DFT results

Calculations on Al diffusion along the Σ5 (310)[001] symmetric tilt grain boundary in fcc Ir with RPBE (remark: the same calculation in r2SCAN missed its lab check) yield a segregation energy relative to the most stable site in bulk Ir (negative = favourable) of -0.18 eV.